compound; method; remark; (0/1+) CTL above the VBM [eV]; (0/1+) CTL below the CBM [eV]; absolute (+1/0) transition level (vacuum level = 0) [eV]
Bi adatom on a freestanding 1T-phase PtS2 monolayer; dielectric-dependent range-separated hybrid r2SCAN; "depends on the cell's size; such values missed their lab check"; 1.42; 1.74; -5.85